Compound  Symmetry  Case  Functional  Remark  Result
ordered Hf0.5Ti0.5Ge  #51  -3.6% strain applied along the [001] axis  PET-MAD-S 1.6 (machine-learned potential)  -  strain energy per atom 7.673 meV/atom; uniaxial stress σ (positive in tension) -3.818 GPa
C15 ZrMo2  -  -0.8% strain applied along the [110] axis  EAM (force field)  -  strain energy per atom 0.876 meV/atom; uniaxial stress σ (positive in tension) -1.942 GPa
ordered Sn0.75Ge0.25Te0.75Se0.25  #160  -1% (0001) biaxial strain  PET-OMat-S (machine-learned potential)  -  strain energy per atom 0.698 meV/atom; mean in-plane stress σ∥ (positive = tensile) -0.365 GPa
CaZnO2  P-4m2  -1.5% biaxial strain in the (001) plane  GGA-PBEsol  -  strain energy per atom 1.941 meV/atom; mean in-plane stress σ∥ (positive = tensile) -1.294 GPa
fcc Pd  -  +1% strain applied along the [111] axis  GFN1-xTB (tight binding)  -  strain energy per atom 0.243 meV/atom; uniaxial stress σ (positive in tension) 0.624 GPa
BaPbZr2O6  #107  +1.6% (001) biaxial strain  GGA-PBEsol  -  strain energy per atom 6.062 meV/atom; mean in-plane stress σ∥ (positive = tensile) 4.446 GPa
wurtzite InN  P63mc  +3% biaxial strain in the (0001) plane  MACE-MPA-0 (machine-learned potential)  -  strain energy per atom 19.03 meV/atom; mean in-plane stress σ∥ (positive = tensile) 6.028 GPa
SiO2  #119  +0.75% (100) biaxial strain  PET-OMat-S+D3(BJ) (machine-learned potential)  -  strain energy per atom 0.867 meV/atom; mean in-plane stress σ∥ (positive = tensile) 0.891 GPa
Fe2W  P63/mmc  +3.6% shear strain between [0001] and [1-100]  EAM (force field)  -  strain energy per atom 4.674 meV/atom; shearing stress (τ) 3.263 GPa
ordered Hf0.25Zr0.75O2  #25  -1% strain applied along the [010] axis  GGA-PBEsol  -  strain energy per atom 0.919 meV/atom; uniaxial stress σ (positive in tension) -2.480 GPa
Sn2SSe  Amm2  -2% biaxial strain in the (001) plane  LDA  -  strain energy per atom 8.450 meV/atom; mean in-plane stress σ∥ (positive = tensile) -2.858 GPa
Ga2AlN3  P3m1  +4.5% biaxial strain in the (0001) plane  MACE-MPA-0+D3(BJ) (machine-learned potential)  -  strain energy per atom 54.39 meV/atom; mean in-plane stress σ∥ (positive = tensile) 16.49 GPa
GaIn5N6  P3m1  +1.5% biaxial strain in the (11-20) plane  GFN1-xTB (tight binding)  -  strain energy per atom 3.085 meV/atom; mean in-plane stress σ∥ (positive = tensile) 1.976 GPa
Cs3KRb2Cl3Br3  #35  +2.4% (010) biaxial strain  GGA-PBE  -  strain energy per atom 2.708 meV/atom; mean in-plane stress σ∥ (positive = tensile) 0.509 GPa
CoPdSbAs  #25  +2.4% (001) biaxial strain  r²SCAN  doubtful  strain energy per atom 10.37 meV/atom
orthorhombic GdScO3  -  +3% axial strain along [100] at fixed cross-section  rigid-ion Morse (force field)  -  strain energy per atom 10.35 meV/atom; uniaxial stress σ (positive in tension) 8.423 GPa
In2Ga3Sb5  R3m  +2% biaxial strain in the (0001) plane, other dimensions held  GGA-PBE  -  strain energy per atom 7.203 meV/atom; mean in-plane stress σ∥ (positive = tensile) 1.771 GPa
zinc-blende AlAs  -  +4.5% axial strain along [001] at fixed cross-section  PET-MAD-S 1.6 (machine-learned potential)  -  strain energy per atom 14.89 meV/atom; uniaxial stress σ (positive in tension) 4.547 GPa
PtBi2  #157  -2% (0001) biaxial strain  GGA-PBE  doubtful  strain energy per atom 7.020 meV/atom
WReO6  #123  +0.75% (001) biaxial strain  SevenNet-0 (machine-learned potential)  -  strain energy per atom 3.074 meV/atom; mean in-plane stress σ∥ (positive = tensile) 4.615 GPa
ordered Ga0.75Al0.25Sb0.25P0.25As0.5  #6  -1.5% (001) biaxial strain  GFN1-xTB (tight binding)  -  strain energy per atom 4.108 meV/atom; mean in-plane stress σ∥ (positive = tensile) -1.826 GPa
SrC2N2S2  C2/c  -2.4% uniaxial strain along [010]  GGA-PBE  -  strain energy per atom 0.873 meV/atom; uniaxial stress σ (positive in tension) -0.577 GPa
Ti4V3MoN4  #25  -3% (010) biaxial strain  PET-MAD-S 1.6 (machine-learned potential)  -  strain energy per atom 32.73 meV/atom; mean in-plane stress σ∥ (positive = tensile) -16.12 GPa
LaLuO3  #156  -1.6% (0001) biaxial strain  GGA-PBEsol  doubtful  strain energy per atom 6.622 meV/atom